Simulation summary

- orthorhombic Ag5ZnAl2 in Pbam: r2SCAN states at the Fermi level 0.22 per eV per atom
- monoclinic Zr6C3ON2 in C2/m: r2SCAN states at the Fermi level 0.25 per eV per atom
- hexagonal Ba2Sr3InAl5 in P-6m2: r2SCAN states at the Fermi level 0.65 per eV per atom
- Y2Cu5Ga5 in Pmmm: r2SCAN states at the Fermi level 0.39 per eV per atom
- monoclinic Ta2Rh4Zn3 in C2/m: r2SCAN states at the Fermi level 0.35 per eV per atom
- orthorhombic ZrIrP in Pnma: r2SCAN states at the Fermi level 0.13 per eV per atom
- monoclinic CaC in C2/m: r2SCAN+rVV10 states at the Fermi level 0.49 per eV per atom
- orthorhombic Ca2NiPtP2 in Pmc2_1: r2SCAN states at the Fermi level 0.10 per eV per atom